Simulation summary

We ran r2SCAN meta-GGA on Hg2 S2 Se3 Te1 Zn4 [No. 8] (remark: doubtful: it includes the strain energy of another functional's geometry) and found that its alloy formation enthalpy from the P3m1 parent compounds HgZn2SSe2 and HgZn2STe2 is 1.043 meV/atom.